First-principles data

AsP<sub>5</sub> (Cm, #8), ultrathin sheet, 1-layer-thick film / sX-LDA / calculated band gap: 1.26 eV
NiCo<sub>2</sub>Ir (P-6m2, #187), (11-20) face, slab thickness = 5.2 Å / PBEsol+DMFT / calculated band gap: 0.00 eV